Ir₁₂In₂Si₇ (P6̄) by r2SCAN => imaginary part of the dielectric constant due to interband transitions at 0.5 eV 53, imaginary part of the dielectric constant due to interband transitions at 0.75 eV 48, imaginary part of the dielectric constant due to interband transitions at 1 eV 43, imaginary part of the dielectric constant due to interband transitions at 1.25 eV 33, imaginary part of the dielectric constant due to interband transitions at 1.5 eV 31, imaginary part of the dielectric constant due to interband transitions at 2 eV 21
ordered MnCo₂Ga₀.₅Al₀.₅ (P4/mmm) by r2SCAN => Mn 3d partial density of states at the Fermi level per eV per Mn atom 0.46, Co 3d partial density of states at the Fermi level per eV per Co atom 0.67, Ga 4s partial density of states at the Fermi level per eV per Ga atom 0.012, Ga 4p partial density of states at the Fermi level per eV per Ga atom 0.14, Al 3p partial density of states at the Fermi level per eV per Al atom 0.15
Ta₆Cr₅Ru (Immm) by r2SCAN => density of states at the Fermi level with spin-orbit coupling 0.63 per eV per atom, cohesive energy with SOC 5.78 eV/atom
HfZr₂Rh₂CuAl₃ (Amm2) by r2SCAN => Hf 5d orbital occupancy per atom 2.9, occupied Hf 5d band center relative to the Fermi level -2.71 eV, Zr 4d orbital occupancy per atom 3.0, occupied Zr 4d band center relative to the Fermi level -2.53 eV, Rh 4d orbital occupancy per atom 8.3, occupied Rh 4d band center relative to the Fermi level -3.10 eV
Y6SnP2S3 (C2/m) by r2SCAN => Y 4d partial density of states at the Fermi level per eV per Y atom 0.45, Sn 5s partial density of states at the Fermi level per eV per Sn atom 0.003, Sn 5p partial density of states at the Fermi level per eV per Sn atom 0.33, P 3p partial density of states at the Fermi level per eV per P atom 0.062, S 3p partial density of states at the Fermi level per eV per S atom 0.065
Zr(NH₃)F₄ (P1̄) by r2SCAN+rVV10 => average electron effective mass 6.30 m_0
Hf₆NbBi₂ (P6̄2m) by r2SCAN => average QTAIM atomic volume of Hf 19.0 Å3, average QTAIM atomic volume of Nb 25.3 Å3, average QTAIM atomic volume of Bi 32.0 Å3
LaTi(PO₄)₂ (C2) by r2SCAN+U => maximum local spin magnetic moment μ_spin within a sphere 0.69 Bohr magnetons
Ba2In2As3 (C2/m) by r2SCAN+rVV10 => Ba 5d partial density of states at the Fermi level per eV per Ba atom 0.048, In 5s partial density of states at the Fermi level per eV per In atom 0.050, In 5p partial density of states at the Fermi level per eV per In atom 0.024, As 4s partial density of states at the Fermi level per eV per As atom 0.007, As 4p partial density of states at the Fermi level per eV per As atom 0.073
LaMgSi (C2/m) by r2SCAN => atomic volume 24.8 Å3/atom
C₁₆H₁₇NO₂ (P1̄) by r2SCAN+rVV10 => C 2p orbital occupancy per atom 2.8, DOS-weighted average of E − E_VBM over occupied C 2p states -4.67 eV, H 1s orbital occupancy per atom 0.7, DOS-weighted average of E − E_VBM over occupied H 1s states -4.86 eV, O 2p orbital occupancy per atom 4.6, DOS-weighted average of E − E_VBM over occupied O 2p states -3.22 eV
Sc₄GeCl₆ (Pbam) by r2SCAN+rVV10 => Sc 3d orbital occupancy per atom 1.7, occupied Sc 3d band center relative to the Fermi level -3.26 eV, Ge 4s orbital occupancy per atom 1.4, occupied Ge 4s band center relative to the Fermi level -9.18 eV, Ge 4p orbital occupancy per atom 3.4, occupied Ge 4p band center relative to the Fermi level -2.50 eV
Cs₃Np₂Cl₉ (R3̄c) by r2SCAN+U => EFG tensor eigenvalue V_zz for Cs -3.16 ×10²¹ V/m², EFG asymmetry parameter η at the Cs site 0.11, magnitude of C_Q(Cs) 0.262 MHz, Cs NQR frequency ν_NQR (highest line) 0.056 MHz
TiNi4Si2 (P42/mnm) by r2SCAN => ħω_p 2.14 eV, rms electron group velocity at E_F 1.80 ×10⁵ m/s, ρ_0 × λ 21.5 ×10⁻¹⁶ Ω m², lowest free-carrier plasma energy 1.86 eV, largest principal plasma frequency 2.60 eV, ρλ product along the best axis 15.9 ×10⁻¹⁶ Ω m²
KPt(PO₄)₂ (P3̄) by r2SCAN => cohesive energy with SOC 4.76 eV/atom
MgV₂Co₃Sb₃ (Cc) by r2SCAN => density of states effective mass for electrons 3.0 m_0, electron effective density of states (Nc) at room temperature 1.3e+20 per cm³, ΔE to next CB 0.10 eV, effective mass of holes 3.6 m_0, hole DOS mass m_dh 6.6 m_0, effective DOS N_v (T = 300 K) 4.3e+20 per cm³